Simulation summary

When Al4SnSiSe2 [I-4] is calculated with RPA@r2SCAN, the formation energy is -0.4 eV per atom.